gas-phase dissociation As(iPr)Cl2 → As(iPr)Cl + Cl
functional: ωB97M-V//ωB97X-D3(BJ)
remark: not checked against measurements
bond dissociation energy at 0 K: 3.34 eV

atomic oxygen on the (0001) surface of ruthenium precovered with 1.9 ethylcyclopentadienyl groups per square nanometer, lateral cell area: 1.59 nm²
functional: optB88-vdW//rev-vdW-DF2
remark: the same calculation in rev-vdW-DF2 missed its lab check on clean surfaces
formation energy relative to H2O(g) and H2(g): -0.61 eV